Calculated properties

formula & system & functional & remark & result \\
\hline
gas-phase reaction WF5(NEtMe) → WF5 + NEtMe & - & a collision-limit estimate on r2SCAN-D4//PBE0-D3(BJ) & not checked against measurements & log10 of an upper bound on the high-pressure rate constant in s⁻¹ (200 °C) -14.2; log10 of an upper bound on the high-pressure rate constant in s⁻¹ (300 °C) -8.2; log10 of an upper bound on the high-pressure rate constant in s⁻¹ (400 °C) -4.0 \\
gas-phase reaction ZnCl(NHMe) → ZnCl + NHMe & - & a collision-limit estimate on ωB97M(2)//PBE0-D3(BJ) & not checked against measurements & log10 of an upper bound on the high-pressure rate constant in s⁻¹ (200 °C) -16.6; log10 of an upper bound on the high-pressure rate constant in s⁻¹ (300 °C) -10.6; log10 of an upper bound on the high-pressure rate constant in s⁻¹ (400 °C) -6.4 \\
gas-phase reaction TiCp2Et2 → TiCp2Et + Et & - & a collision-limit estimate on PBE0-D3(BJ) & not checked against measurements & log10 of an upper bound on the high-pressure rate constant in s⁻¹ (200 °C) 5.2; log10 of an upper bound on the high-pressure rate constant in s⁻¹ (300 °C) 7.9; log10 of an upper bound on the high-pressure rate constant in s⁻¹ (400 °C) 9.8 \\
gas-phase reaction Mg(mmp)2 → Mg(mmp) + mmp & mmp: 1-methoxy-2-methyl-2-propoxo & a collision-limit estimate on PBE0-D3(BJ) & not checked against measurements & log10 of an upper bound on the high-pressure rate constant in s⁻¹ (200 °C) -29.4; log10 of an upper bound on the high-pressure rate constant in s⁻¹ (300 °C) -20.5; log10 of an upper bound on the high-pressure rate constant in s⁻¹ (400 °C) -14.3 \\
gas-phase reaction GeMe3(acac) → GeMe2(acac) + Me & acac: acetylacetonato & a collision-limit estimate on PBE0-D3(BJ) & not checked against measurements & log10 of an upper bound on the high-pressure rate constant in s⁻¹ (200 °C) -7.6; log10 of an upper bound on the high-pressure rate constant in s⁻¹ (300 °C) -3.2; log10 of an upper bound on the high-pressure rate constant in s⁻¹ (400 °C) -0.1 \\
gas-phase reaction TiCp(NMe2)3 → Ti(NMe2)3 + Cp & - & a collision-limit estimate on PBE0-D3(BJ) & not checked against measurements & log10 of an upper bound on the high-pressure rate constant in s⁻¹ (200 °C) -14.7; log10 of an upper bound on the high-pressure rate constant in s⁻¹ (300 °C) -8.6; log10 of an upper bound on the high-pressure rate constant in s⁻¹ (400 °C) -4.3 \\
the gas-phase reaction BiI3 → BiI2 + I & - & a collision-limit estimate on PBE0-D3(BJ) & not checked against measurements & log10 of an upper bound on the high-pressure rate constant in s⁻¹ (200 °C) -3.7; log10 of an upper bound on the high-pressure rate constant in s⁻¹ (300 °C) -0.1; log10 of an upper bound on the high-pressure rate constant in s⁻¹ (400 °C) 2.5 \\
gas-phase reaction SrH2 → SrH + H & - & a collision-limit estimate on CCSD(T)//PBE0-D3(BJ) & not checked against measurements & log10 of an upper bound on the high-pressure rate constant in s⁻¹ (200 °C) -10.5; log10 of an upper bound on the high-pressure rate constant in s⁻¹ (300 °C) -6.0; log10 of an upper bound on the high-pressure rate constant in s⁻¹ (400 °C) -2.8 \\
gas-phase reaction Zn(SiMe3)2 → Zn(SiMe3) + SiMe3 & - & a collision-limit estimate on PBE0-D3(BJ) & not checked against measurements & log10 of an upper bound on the high-pressure rate constant in s⁻¹ (200 °C) -8.2; log10 of an upper bound on the high-pressure rate constant in s⁻¹ (300 °C) -3.4; log10 of an upper bound on the high-pressure rate constant in s⁻¹ (400 °C) -0.1 \\
the gas-phase reaction SiH(OMe)3 → SiH(OMe)2 + OMe & - & a collision-limit estimate on CCSD(T)//PBE0-D3(BJ) & not checked against measurements & log10 of an upper bound on the high-pressure rate constant in s⁻¹ (200 °C) -37.5; log10 of an upper bound on the high-pressure rate constant in s⁻¹ (300 °C) -27.6; log10 of an upper bound on the high-pressure rate constant in s⁻¹ (400 °C) -20.6 \\
gas-phase reaction MoO2Cl2(PMe3) → MoO2Cl2 + PMe3 & - & a collision-limit estimate on CCSD(T)//PBE0-D3(BJ) & not checked against measurements & log10 of an upper bound on the high-pressure rate constant in s⁻¹ (200 °C) 7.3; log10 of an upper bound on the high-pressure rate constant in s⁻¹ (300 °C) 9.3; log10 of an upper bound on the high-pressure rate constant in s⁻¹ (400 °C) 10.6 \\
the gas-phase reaction Hf(NMe2)4(NH3) → Hf(NMe2)4 + NH3 & - & a collision-limit estimate on PBE0-D3(BJ) & not checked against measurements; at the collision or kT/h limit & log10 of an upper bound on the high-pressure rate constant in s⁻¹ (200 °C) 13.0 \\